First-principles data

Li₂CuP (P6₃/mmc), r2SCAN-relaxed structure by PBEsol + Boltzmann transport with a constant mean free path (remark: not checked against measurements) -> transverse orbital magnetoresistance Δρ/ρ (averaged over three axes, with field times mean free path at 100 T nm) 1.7 %, transverse orbital magnetoresistance Δρ/ρ (averaged over three axes, with field times mean free path at 1000 T nm) 45 %, longitudinal orbital magnetoresistance Δρ/ρ (averaged over three axes, with field times mean free path at 100 T nm) 0.11 %, longitudinal orbital magnetoresistance Δρ/ρ (averaged over three axes, with field times mean free path at 1000 T nm) 1.9 %
YB2C2 (P4/mbm), r2SCAN structure by r2SCAN + Boltzmann transport with a constant mean free path (remark: not checked against measurements) -> transverse orbital magnetoresistance Δρ/ρ (averaged over three axes, with field times mean free path at 100 T nm) 0.52 %, transverse orbital magnetoresistance Δρ/ρ (averaged over three axes, with field times mean free path at 1000 T nm) 18 %, longitudinal orbital magnetoresistance Δρ/ρ (averaged over three axes, with field times mean free path at 100 T nm) 0.20 %, longitudinal orbital magnetoresistance Δρ/ρ (averaged over three axes, with field times mean free path at 1000 T nm) 7.9 %